First-principles data

At the HSE06 on r2SCAN geometries level, an O atom (bonded to 2 Ga and 1 Zn at 1.82 to 2.01 Å) in low-density a-InGaZnO4 (ρ = 5.24 g/cm³) (defect-free quenched configuration #6) (remark: such values missed their lab check; a learned potential made the glass) shows a ¹⁷O quadrupole coupling C_Q (eQV_zz/h) of 4.43 MHz.